## Co(CH2CHCH2) on Co(0001)
rev-vdW-DF2 results
shortest bond from adsorbate Co to surface Co: 2.20 Å
shortest bond from adsorbate C to surface Co: 2.14 Å
Co-C bond length within the adsorbate: 1.98 Å
longest C-H bond length within the adsorbate: 1.13 Å
longest C-C bond length within the adsorbate: 1.45 Å